{"compound": "the reaction IrO(Cp)* → IrO* + (Cp)* on Ir(100)", "method": "harmonic transition-state theory on rev-vdW-DF2", "remark": "this method missed its lab check on barriers; an adsorbate's ring lies on the surface, and has nearly left its metal", "lg(k_fwd/s⁻¹) at 200 °C": 10.3, "lg(k_fwd/s⁻¹) at 300 °C": 10.8, "lg(k_fwd/s⁻¹) at 400 °C": 11.1}
{"compound": "the reaction HCOOH* → HCOO* + H* on Rh(111) precovered with 1.9 (EtCp) per nm²", "system": "1.57 nm² cell", "method": "harmonic transition-state theory on rev-vdW-DF2", "remark": "this method missed its lab check on clean surfaces' barriers", "lg(k_fwd/s⁻¹) at 200 °C": 13.0, "lg(k_fwd/s⁻¹) at 300 °C": 13.1, "lg(k_fwd/s⁻¹) at 400 °C": 13.1, "log10 of the site-normalized backward rate constant in s⁻¹ at unit coverages, 300 °C": 6.4}
{"compound": "O2(ad) → 2 O(ad) on the Me-amd-precovered Ru(10-15) surface, 2.4 Me-amd per nm²", "system": "1.69 nm² cell, Me-amd: N,N'-dimethylacetamidinate", "method": "harmonic transition-state theory on r2SCAN+rVV10//rev-vdW-DF2", "remark": "the same calculation in rev-vdW-DF2 missed its lab check on clean surfaces' barriers; an adsorbed state may be short-lived; it may split as it lands", "lg(k_fwd/s⁻¹) at 200 °C": 12.8, "lg(k_fwd/s⁻¹) at 300 °C": 12.8, "lg(k_fwd/s⁻¹) at 400 °C": 12.9}